Simulation summary

* GaAl₂N₂As in P1, neutral vacant aluminum site (Va_Al) (next to 1 N), calculated in a cell of 24 atoms: r²SCAN largest shift of a host atom 0.448 Å